Boltzmann equation in the hybrid HSE06 gives trigonal Be₁₃Pt₃LuLi in P3m1 (temperature: 300) a HSE06-BTE ⟨κ_l⟩ at 300 K of 5.61 W m-1 K-1, a HSE06 Boltzmann-transport lattice thermal conductivity κ_l along the poorest-conducting direction at 300 K of 3.91 W m-1 K-1, an anisotropy factor κ_lat(max)/κ_lat(min) at T = 300 K from the BTE with the HSE06 hybrid functional of 1.65, a mean relative phonon linewidth at 300 K (BTE, HSE06) of 1.30 % and a κ_C/(κ_P + κ_C) at 300 K (phonon BTE, HSE06) of 5.60 %.
r2SCAN meta-GGA predicts that tetragonal Bi₄Cu₂Co₂Hf₃ in P4̄m2 has a shear modulus of elasticity of 54 GPa and a Young modulus of 138 GPa.
Boltzmann transport with scattering in proportion to the density of states (r2SCAN's bands fitted to HSE06's, with spin-orbit coupling) gives Hf4Te3Se5 in Pm a S (n-type, 10²⁰ cm⁻³, 300 K, τ ∝ 1/DOS) of -54 μV K⁻¹ and a Seebeck coefficient at 300 K and a hole concentration of 10²⁰ cm⁻³ (scattering rate proportional to the DOS) of 49 μV K⁻¹.
r2SCAN meta-GGA predicts that trigonal TiScSbO₆ in P312 has a formation enthalpy of -2.76 eV per atom.
r2SCAN meta-GGA predicts that rhombohedral Y₁₄N₉S₅ in R3̄m has an energy relative to competing phases of 2 meV atom⁻¹ and a total density of states (TDOS) at E_F of 0.20 per eV per atom.
r2SCAN meta-GGA gives orthorhombic PdMg₂Ca in Cmcm a bulk modulus of 46 GPa.
r2SCAN+rVV10 predicts that trigonal Pr₃Ge₂Br in P3̄m1 (remark: 4f moments left out) has a total magnetic moment per atom of 0.00 Bohr magnetons per atom.
r2SCAN+rVV10 gives Rb2Tl2HgMn5Te8 in P21212 a largest atomic magnetic moment of 4.29 μ_B, a μ_0M of 0.00 T and a ferromagnetic stabilization energy relative to the lowest competing magnetic order of -228 meV per magnetic atom.
HSE06 hybrid DFT predicts that Pb2I3Cl in Pmn21 has a theoretical minimum direct energy gap of 3.28 eV and a theoretical band gap including spin-orbit coupling of 2.33 eV.
HSE06 hybrid DFT predicts that cubic Al₆Tl₄K₄Si₆O₂₄ClF in P23 (temperature: 300) has a κ_ph at 300 K along the most thermally conductive direction, from the BTE at the HSE06 level of 1.23 W m-1 K-1, a direction-averaged LTC in the isotopically pure limit at 300 K (phonon BTE at the HSE06 level) of 1.23 W m-1 K-1, a proportion of heat-carrying phonon scattering due to 4-phonon interactions at 300 K (Peierls-Boltzmann equation, HSE06 hybrid functional) of 13.0 %, a phonon mean free path at 50% cumulative lattice thermal conductivity at 300 K (BTE, HSE06) of 1.9 nm, a BTE-calculated a-axis lattice thermal conductivity κ_L at T = 300 K at the HSE06 level of 1.23 W m-1 K-1 and a b-axis lattice thermal conductivity at 300 K (HSE06, phonon BTE) of 1.23 W m-1 K-1.
HSE06 hybrid DFT predicts that tetragonal Li₂GeV₂O₈ in P4̄ has a theoretical energy band gap of 4.92 eV.
r2SCAN, from the optical spectrum gives orthorhombic Al₅Pt₃Y₂ in Cmc2₁ a plasma frequency of the conduction electrons of 3.61 eV.